DFT results

1. Y3ZnCu2 (space group No. 123): DFT (PBEsol) lowest optical phonon at the zone centre (negative if imaginary) 73.29 cm⁻¹, resistivity from phonons at 300 K (in the basal plane) 30.93 μΩ cm, resistivity from phonons at 300 K (along c) 38.41 μΩ cm, electron-phonon coupling constant λ 0.423, electrons' mean free path at 300 K 4.421 nm